DFT results

Compound; Space group; Method; Absorption cross section per particle volume (C_abs/V) for a small sphere immersed in water, 400 to 700 nm [μm²/μm³]; Absorption cross section per particle volume (C_abs/V) for a small sphere immersed in water, 700 to 1350 nm [μm²/μm³]
Ca₂Ni₄Sb₃As; P4̄m2; DFT (r2SCAN); 24; 7.4
Ca₃AgSn₁₂; P4/mmm; DFT (r2SCAN); 9.0; 1.5
Sc₄ON₃; Pm3̄m; DFT (r2SCAN); 5.3; 35
Cu₃MnO₆; Cmmm; r2SCAN+U; 17; 5.0
MgZrAs; P4/nmm; DFT (r2SCAN); 12; 8.2
Ti2WFe5B2; P4/mbm; DFT (r2SCAN); 7.3; 1.6
BaPt2Si; Pnma; DFT (r2SCAN); 19; 6.1
LuCoGa₅; P4/mmm; DFT (r2SCAN); 9.1; 5.2